Calculated properties

| formula | space group | system | theory | remark | transition level above valence band (-2/-3) [eV] | transition level below conduction band (-2/-3) [eV] |
|---|---|---|---|---|---|---|
| Ho2Si4CN6 | P21/c | Ho vacancy, site 4e at 0.17 0.07 0.91 | r²SCAN with HSE06 band edges | 4f levels left out | 1.81 | 2.62 |